Calculated properties

Formula & System & Theory & Remark & ε(+2/0) − E_VBM, 4H-SiC [eV] & +2/0 transition level below the CBM of 4H-SiC [eV] & (+2/0) charge transition level above the VBM of amorphous SiO2 [eV] & EC − Et (+2/0, a-SiO2) [eV] \\
\hline
near-interface carbon interstitial in SiO2/4H-SiC(1-100) & interface 1, 5.7 Å inside the a-SiO2, the +2 charge state binding to 1 O and 1 Si, the -2 state to 1 O and 2 Si & HSE06 hybrid DFT & one site in one model; includes a wider rearrangement of the stack; this method missed its lab check & 0.42 & 2.72 & 2.72 & 4.75 \\